First-principles data

Au1 Ir9 Sb10 Sc2 Zr8 (Cm, #8), (1 0 0) face; r2SCAN+rVV10 (remark: may be polar); surface energy σ 1.92 J/m²